First-principles data

Ru₃RhAl₄ [P4/mmm] | r²SCAN (remark: doubtful) | density of states within about 0.4 eV of the Fermi energy 0.544 states/eV per atom
VNi₇ [Amm2] | HSE03 | density of states within about 0.4 eV of the Fermi energy 0.954 states/eV per atom
Pa₃P₄ [I4̄3d], arsenic at the phosphorus position, substitution level 1/16 | r²SCAN+SOC | density of states within about 0.4 eV of the Fermi energy 1.461 states/eV per atom
SrHg₂In₂ [I4/mmm], tin at the indium position, substitution level 1/10 | SOGGA11 | density of states within about 0.4 eV of the Fermi energy 0.368 states/eV per atom